DFT results

## (101) surface of low cristobalite (SiO2) carrying 2.4 Me3SiO and 2.4 OH groups per nm², band of the rock of CH3 bonded to Si (mixed with the antisymmetric Si-C stretch of CH3 bonded to Si; motion of the slab's own bonds; the 2nd highest in wavenumber of 3 such; 5 modes per cell) at the reacting site after the step O-H* + HfCl4 → O-HfCl3* + HCl, slab model with a cell area of 1.6 nm²
r2SCAN+rVV10 results
remark: such values missed their lab check in r2SCAN+rVV10; one of several forms of this termination; the product may have lower forms; less sure, as it couples to atoms that were held
harmonic wavenumber of the band's lowest mode: 757 cm-1
harmonic wavenumber of the band's highest mode: 829 cm-1
harmonic wavenumber (as seen by a field normal to the surface): 826 cm-1
harmonic wavenumber (as seen by a field parallel to the surface): 793 cm-1